Simulation summary

r2SCAN+rVV10 run on Rh(111) bonded to Sr-ended SrHfO3(010) (orthorhombic perovskite structure) (remark: this method failed a lab check: a work of adhesion's change between two substrates) finished: work of separation = 1.15 J/m^2, work of adhesion (capped at twice the metal surface energy) = 1.15 J/m^2, contact angle (CA) = 125 degrees
r2SCAN+rVV10 with HSE06 band edges run on Cu(111) on KCl(110) (rock salt structure) finished: Schottky barrier Φ_n = 2.70 eV